* La3ZnAl3Si2 (P-62m), (10-10) surface, 6.2 Å film: HISS work function φ 2.5 eV
* MgVO3 (Cmcm): GGA-PBEsol E_form -2.6 eV per atom